Simulation summary

DFT-r2SCAN run on Pa4N5Te3 (I4/mmm, #139) finished: formation energy = -1.77 eV/atom